Cs3W2Si2N8 (Pmm2) / r2SCAN meta-GGA (remark: the magnetic order is undecided) / magnetic moment per atom 0.07 Bohr magnetons per atom
Ta49As6Se17 (Pm, monoclinic) / r2SCAN+rVV10 / magnetic moment per atom 0.00 Bohr magnetons per atom
Fe13Si3 (Pm-3m, cubic) / r2SCAN meta-GGA / magnetic moment per atom 1.95 Bohr magnetons per atom
L10 NiPt / r2SCAN meta-GGA / magnetic moment per atom 0.65 Bohr magnetons per atom [lab value: NiPt (disordered, Fm-3m): saturation moment per atom = 0.25 μB (disordered, vibrating sample magnetometer)]
BaY2SiO3N2 (I4cm, tetragonal) / r2SCAN+rVV10 / magnetic moment per atom 0.00 Bohr magnetons per atom
AcPdTl (Pnma, orthorhombic) / r2SCAN meta-GGA / magnetic moment per atom 0.00 Bohr magnetons per atom
ordered Ga0.75Al1.25O3 (C2/m, monoclinic) / r2SCAN meta-GGA / magnetic moment per atom 0.00 Bohr magnetons per atom
Ag11V12O36 (C2, monoclinic) / r2SCAN+U (remark: the magnetic order is undecided) / magnetic moment per atom 0.02 Bohr magnetons per atom
ordered MgTe0.25S0.75 (Pmn2_1, orthorhombic) / r2SCAN meta-GGA / magnetic moment per atom 0.00 Bohr magnetons per atom
Y6Cu23 (Fm-3m) / r2SCAN meta-GGA / magnetic moment per atom 0.00 Bohr magnetons per atom
AgGeF5 (C2/c) / r2SCAN meta-GGA / magnetic moment per atom 0.00 Bohr magnetons per atom
Cs3Ga2BTe2S4 (P-1, triclinic) / r2SCAN+rVV10 / magnetic moment per atom 0.00 Bohr magnetons per atom
NdYC (R-3m, rhombohedral) / rev-vdW-DF2 (remark: 4f moments left out) / magnetic moment per atom 0.00 Bohr magnetons per atom
ZnGe2I6 (P-3m1) / r2SCAN meta-GGA / magnetic moment per atom 0.00 Bohr magnetons per atom
tetradymite-type Bi2TeSe2 / HSE06+D3 / magnetic moment per atom 0.00 Bohr magnetons per atom
MgNi2O4 (Imma, orthorhombic) / r2SCAN+U / magnetic moment per atom 0.00 Bohr magnetons per atom
W3TeSe5 (R3m, rhombohedral) / r2SCAN+rVV10 / magnetic moment per atom 0.00 Bohr magnetons per atom
BaLa2Sn2Se (Pmmn, orthorhombic) / r2SCAN+rVV10 / magnetic moment per atom 0.00 Bohr magnetons per atom
La3Lu3MoSn2 (P-62m, hexagonal) / r2SCAN meta-GGA / magnetic moment per atom 0.00 Bohr magnetons per atom
Sc2Ru3RhAl4 (P4mm, tetragonal) / r2SCAN meta-GGA / magnetic moment per atom 0.00 Bohr magnetons per atom
BaNi2Al9 (P6/mmm, hexagonal) / r2SCAN meta-GGA / magnetic moment per atom 0.00 Bohr magnetons per atom
Li3I2Br (Cmc2_1, orthorhombic) / HSEsol / magnetic moment per atom 0.00 Bohr magnetons per atom
Pb4ZrTi3O12 (I4mm) / r2SCANh / magnetic moment per atom 0.00 Bohr magnetons per atom
Li3Ag2AuGa4Al2O12 (C2/m, monoclinic) / r2SCAN meta-GGA / magnetic moment per atom 0.00 Bohr magnetons per atom